Calculated properties

Q: What does r2SCAN+rVV10 give for Cl adsorption on bare β-Si3N4(10-10) (coverage 0.76 per nm²) (remark: not checked against measurements)?
A: The adsorption energy (negative if bound) is -4.79 eV and the adsorption energy with respect to 1/2 Cl2(g) is -3.48 eV.

Q: What does RPBE-D3//r2SCAN+rVV10 give for (N,N'-diisopropylacetamidinato)copper dimer adsorbed on α-cristobalite SiO2(101) with 4.9 single silanols per nm² (coverage 0.61 per nm², intact) (remark: the same calculation in r2SCAN+rVV10 missed its lab check)?
A: The adsorption energy (negative if bound) is -1.60 eV.

Task: estimate the ωB97M-V//r2SCAN+rVV10 result for acetic acid adsorbed on amorphous Al2O3 with 7.2 OH per nm² (coverage 0.90 per nm², intact) (remark: not checked against measurements; one small patch, and a learned potential made the glass; the surface is metastable, as it has a lower form).
Answer: adsorption energy (negative if bound) -1.34 eV

Q: What does rev-vdW-DF2 give for CH2CHCHCH2/Ir(211) (remark: this method missed its lab check)?
A: The adsorption energy E_ads (negative = bound) is -3.38 eV and the ΔE_form (ref. CH4(g) and H2(g)) is 1.39 eV.

Task: estimate the r2SCAN+rVV10 result for MeOH adsorbed on hydroxylated rutile SnO2(110), with 4.7 terminal OH and 4.7 bridging OH per nm² (coverage 0.78 per nm², intact) (remark: not checked against measurements; depends on the slab's thickness).
Answer: adsorption energy (negative if bound) -0.67 eV

Task: estimate the rev-vdW-DF2//r2SCAN+rVV10 result for SiMe2(NMe2)2 adsorbed on amorphous HfO2 with 6.7 OH per nm² (coverage 0.84 per nm², intact) (remark: not checked against measurements; one small patch, and a learned potential made the glass).
Answer: adsorption energy (negative if bound) -0.93 eV

Q: What does rev-vdW-DF2 give for SiF(CH3)3/Mo(110) (remark: this method missed its lab check)?
A: The adsorption energy E_ads (negative = bound) is -0.54 eV and the formation energy w.r.t. CH4(g) + SiH4(g) + HF(g) + H2(g) is -1.25 eV.

Task: estimate the rev-vdW-DF2//r2SCAN+rVV10 result for acetylacetone (enol) adsorbed on Si(100)-(2×1), with one OH and one H on each dimer, and every OH on the same side of the row (coverage 0.85 per nm², intact) (remark: not checked against measurements; at best metastable, as a reacted form is lower in r2SCAN+rVV10).
Answer: adsorption energy (negative if bound) -0.65 eV